Calculated properties

4H-SiC (P63mc), Er on C's site, 4H polytype, quasi-cubic (k) C site, charge +2, 1 unpaired electron, Er relaxed off the site, no free-carrier scattering, 1e20 defects/cm³, averaged over directions
functional: PBEsol (partly with r²SCAN force constants) + T-matrix and Boltzmann transport
remark: the same calculation in r2SCAN missed its lab check on dopants that give free carriers; the defect's scattering is probably a little low; leaves out scattering by the defect's spin or reorientation; from a small supercell, whose images affect the defect strongly
reduction of the lattice thermal conductivity at 300 K: 82 %
added thermal resistivity at 300 K: 10 m K/kW